Simulation summary

crystal	case	theory	remark	C 1s BE (vs. E_vac of the adsorbate-free surface, one-point calibration to experiment) [eV]
dried amorphous SiO2, with strained, exposed Si and 1.4 free OH per nm²	C atom (bonded to 2 H and 2 C; one of 2 alike) of intact adsorbed butanal, coverage 0.69 per nm²	HSE06 ΔSCF on r2SCAN+rVV10 geometries	its lab check passed, but had no case like this; one small patch, and a learned potential made the glass; the surface is metastable, as it has a lower form; at best metastable, as a reacted form is lower	291.99